We ran RPBE at r2SCAN's lattice on a vacancy–silicon defect pair (VGa–SiGa) in GaN (C1 geometry, q = 0) (remark: the ground state's spin is unsure) and found that its defect bond length d_Si-N (shortest) is 1.701 Å.